First-principles data

We ran phonons alone in r²SCAN, at 300 K on TiTaBi2 [P4mm] and found that its r2SCAN electron mean free path at 300 K is 16.4 nm. When Ti5CN4 [No. 87] is calculated with phonons alone in r²SCAN, at 300 K, the r2SCAN electron mean free path at 300 K is 4.8 nm.